DFT results

LaLu3Zr4O14 (R-3m) by PBEsol (remark: doubtful: the cell and its end members may not have kept one structure) => energy of mixing from La2Zr2O7 and Lu2Zr2O7 in the Fd-3m structure 5.354 meV/atom